Simulation summary

ωB97X-D3(BJ) run on RhH(CO)4 + CH3C(O)OH → Rh(CH3C(O)O)(CO)4 + H2 (protonolysis, gas phase) finished: reacting Rh-H bond length in reactant 1 = 1.58 angstrom, MBO of the reacting Rh–H bond in reactant 1 = 0.78, q(Rh) (Hirshfeld, reactant 1) = 0.16 e, H–O bond length (reacting bond, second reactant) = 0.97 angstrom, H–O Mayer bond order in the second reactant (reacting bond) = 0.95